Computed values

* hydroxylated HfO2(-111) of the monoclinic phase, with 2.3 terminal and 2.3 bridging OH groups per nm², reaction O-SiH(NMe2)2* + H2O → O-SiH(NMe2)(OH)* + HNMe2 (co-reactant's ligand exchange; following O-H* + SiH(NMe2)3 → O-SiH(NMe2)2* + HNMe2; the grafted Si is bonded to one O of the surface), computational cell spanning 1.31 nm^2: r2SCAN+rVV10 highest occupied orbital energy E_HOMO of the reacted slab (vacuum level at zero, any gaseous product desorbed) -6.40 eV, slab LUMO energy relative to vacuum after the reaction step (any gaseous product removed) -1.92 eV, change in outward dipole moment per cell from the pre-reaction to the post-reaction surface (any gaseous product removed) -0.20 e Å
* a bilayer of GaSe-type In2SeTe (Se-In-In-Te from the bottom) in AbbA CbbC stacking, sites lettered from the bottom, anions in capitals: rev-vdW-DF2 with spin-orbit coupling (remark: not checked against measurements) valence band maximum at the Γ point with respect to the top-surface vacuum level -5.035 eV, projected weight of the highest-energy valence band state on layer 1 from the bottom 99 %, projected weight of the highest-energy valence band state on layer 2 from the bottom 1 %, vacuum-aligned CBM at the Gamma point (top-side vacuum reference) -4.525 eV, CBM weight on layer 1 from the bottom 37 %, CBM weight on layer 2 from the bottom 63 %
* gaseous MeOH, name: methanol: G0W0@ωB97X-D3(BJ)//ωB97X-D3(BJ) negative of the energy of occupied level 1 relative to vacuum, counted from the highest, degenerate levels grouped 11.2 eV, negative of the energy of occupied level 2 relative to vacuum, counted from the highest, degenerate levels grouped 12.9 eV, negative of the energy of occupied level 3 relative to vacuum, counted from the highest, degenerate levels grouped 15.3 eV, negative of the energy of occupied level 4 relative to vacuum, counted from the highest, degenerate levels grouped 15.8 eV, negative of the energy of occupied level 5 relative to vacuum, counted from the highest, degenerate levels grouped 17.8 eV
* the reaction SiBr3CH3* → SiBr3* + CH3* on Si-terminated ZrSi2(021) (axes c < a < b): harmonic transition-state theory on rev-vdW-DF2 (remark: this method missed its lab check on barriers; only an estimate, as no saddle converged; further bonds break past the saddle) log10 k_fwd (s⁻¹) at 200 °C 2.2, log10 k_fwd (s⁻¹) at 300 °C 4.0, log10 k_fwd (s⁻¹) at 400 °C 5.2, log10(k_rev/s⁻¹) at 300 °C, per site at unit coverages -6.4, log10 of the reactive uptake coefficient per gas-surface collision at T = 300 °C -8.8
* excess Mg atom in non-crystalline Zn2SiO4, q = +2 e, averaged over the simulation cells: DD-PBE0 on r2SCAN geometries (remark: not checked against measurements; a learned potential made the glass) activation barrier for moving 10 Å from the ground-state site 2.07 eV
* a-InZnO (In:Zn = 1:3), O atom (neighbours Zn at 1.95 Å (which has 4 O), Zn at 1.97 Å (4 O), Zn at 1.97 Å (4 O), Zn at 2.05 Å (6 O); 3.33 Å from the defect) at interstitial H (charge -1; as H on metal; nearest metals Zn at 1.6 Å, Zn at 1.9 Å, In at 2.2 Å, Zn at 3.0 Å and Zn at 3.1 Å): HSE06 ΔSCF on r2SCAN geometries (remark: not checked against measurements; a learned potential made the glass; usually not the lowest form at this charge; without the cell's charged background, about 0.2 eV higher per unit of positive charge) O 1s binding energy relative to the average for oxygen in the defect-free film -0.46 eV
* bilayer of H-MoSeTe (Se-Mo-Te from the bottom) on H-MoSeTe (Te-Mo-Se from the bottom) in AbA BaB stacking, site letters run upward through the stack, cations lowercase and anions uppercase: LDA (remark: not checked against measurements) interlayer distance between facing atomic planes 3.012 angstrom, rigid-layer shear (C) mode frequency 17.3 cm⁻¹, interlayer breathing mode of rigid layers 31.1 cm⁻¹
* amorphous layers of HfO2 and SiO2 between TiN(001) contacts with 1.7 × 10¹⁴ cm⁻² of additional oxygen, added N atom (bonded to 1 Si at 1.67 Å and 1 Ti at 1.72 Å with an angle of 157°; 2.1 Å into the amorphous SiO2 from the electrode's outer plane) at N on O's site (2.1 Å into the amorphous SiO2 from the electrode's outer plane) in a stack: LAK ΔSCF on r2SCAN geometries (remark: atoms' shifts narrowly missed their lab check; one small model of the interface; the stack has a lower, rebuilt form) N 1s CEBE (zero at E_F, scale calibrated to one measured line) 395.20 eV, ΔBE of N 1s (reference: mean line inside the electrode, defect absent) -1.91 eV